Calculated properties

1. C22H40N14S4 [P-1]: r²SCAN+rVV10 electron effective mass me* at 5° from a 6.1 m₀, electron mass 5° off the ab-plane normal 26 m₀
2. U6O11 [Cm]: r²SCAN+U me*[010] 3.4 m₀, electron effective mass me* at 19° from a 14 m₀, electron mass 19° off the ab-plane normal 20 m₀
3. K4Sm3BiS8 [R-3m]: r²SCAN+rVV10 conduction-band effective mass parallel to the ab plane 0.64 m₀, electron effective mass along the c axis 0.80 m₀
4. Y2CrN4 [P21/m]: r²SCAN me*[010] 1.1 m₀, effective electron mass at 3° to the c direction 1.5 m₀, me* at 3° from the (100) plane normal 4.7 m₀
5. InCrSnCl6 [P312]: r²SCAN+U+rVV10 conduction-band effective mass parallel to the ab plane 3.7 m₀, electron effective mass along the c axis 3.4 m₀
6. Li3Ca2NpS6 [C2/m]: r²SCAN electron mass 8° off the ab-plane normal 3.1 m₀, me*[010] 3.3 m₀, electron effective mass me* at 8° from a 14 m₀
7. LaMoO4 [C2/c]: r²SCAN+U electron mass 16° off the ab-plane normal 0.90 m₀, me*[010] 1.4 m₀, electron effective mass me* at 16° from a 2.3 m₀
8. BaHgS2 [Pmc21]: r²SCAN+rVV10 electron effective mass along [100] 0.23 m₀, me*[010] 0.56 m₀, electron effective mass along the c axis 0.66 m₀
9. Nd3Si2S8Br [C2/c]: r²SCAN effective electron mass at 3° to the c direction 1.4 m₀, me*[010] 1.7 m₀, me* at 3° from the (100) plane normal 1.9 m₀
10. Na2PtBr4 [I4/mmm]: r²SCAN+rVV10 conduction-band effective mass parallel to the ab plane 0.45 m₀, electron effective mass along the c axis 6.0 m₀
11. NaLiPaTe3 [Cmcm]: r²SCAN+rVV10 electron effective mass along [100] 2.6 m₀, me*[010] 10 m₀, electron effective mass along the c axis 23 m₀
12. Eu(H2PO4)2 [P1]: r²SCAN+rVV10 conduction-band effective mass at 16° from [10−1] 0.49 m₀, conduction-band effective mass at 7° from [1−11] 0.50 m₀, conduction-band effective mass at 19° from [111] 0.53 m₀
13. MgSbF5 [P21/c]: r²SCAN electron mass 19° off the ab-plane normal 0.87 m₀, me*[010] 0.98 m₀, electron effective mass me* at 19° from a 1.0 m₀
14. ordered Cs1.5Na0.5InBr3 [C2/m]: r²SCAN+rVV10 electron effective mass me* at 7° from a 0.55 m₀, me*[010] 0.56 m₀, electron mass 7° off the ab-plane normal 1.0 m₀
15. BaMn2(PO4)2 [C2]: r²SCAN+U electron effective mass along [100] 0.54 m₀, me*[010] 0.56 m₀, electron effective mass along the c axis 0.79 m₀
16. NaSm2US6 [R3]: r²SCAN+rVV10 conduction-band effective mass parallel to the ab plane 10 m₀